r2SCAN predicts that ZrRh₂Au (P4/mmm, No. 123) has a mean atomic volume of 16.0 Å^3/atom.